First-principles data

crystal  symmetry  theory  elastic tensor component C$_{13}$ [GPa]  elastic tensor component C$_{33}$ [GPa]  elastic tensor component C$_{44}$ [GPa]  Poisson's ratio (Hill)  longitudinal wave velocity of the polycrystalline aggregate [km/s]  speed of sound (shear waves, polycrystal) [km/s]
ZnCdMg$_{2}$O$_{4}$  P3m1, trigonal  r2SCAN  94.29  195.9  31.97  0.363  6.055  2.804